First-principles data

[PET-OMat-S (machine-learned potential)] TlZn3PAs2 [P-6m2], (0001)-plane biaxial strain: -1%: volume = 22.1 Å³/atom